DFT results

r2SCAN + T-matrix and Boltzmann transport gives Ni on Ga's site in β-Ga2O3 [C2/m] (octahedral Ga site, charge +1, no free-carrier scattering, averaged over directions) (remark: this method missed its lab check on dopants that give free carriers; the defect's scattering is probably a little low; the change in the bonds probably reaches beyond the atoms calculated) a κ$_{L}$ at 300 K with 1 × 10¹⁷ defects/cm³ of 18.7 W/(m K), a lattice component of the thermal conductivity at 300 K with 1 × 10¹⁸ defects per cm³ of 18.7 W/(m K), a κ$_{L}$ at 300 K with 1 × 10¹⁹ defects/cm³ of 18.6 W/(m K), a lattice thermal conductivity κ$_{L}$ (300 K, 1e20 defects/cm³) of 17.5 W/(m K) and a phonon thermal conductivity at 300 K and a defect density of 1 × 10²¹ cm⁻³ of 12.7 W/(m K).